At the r²SCAN+rVV10 level, atomic H adsorbed on 4H-SiC(0001), with one H on each top Si atom (at an adsorbate coverage of 1.02 per square nanometre) (remark: at best metastable, as a reacted form is lower in r2SCAN+rVV10; a bond of the surface opens) shows a shortest bond length between an H atom of the adsorbate and an C atom of the surface of 1.10 Å.

According to r²SCAN+rVV10, hydrogen atom adsorbed on the clean (100) facet of TiC (at an adsorbate coverage of 0.82 per square nanometre) has a shortest bond length between an H atom of the adsorbate and an C atom of the surface of 1.12 Å.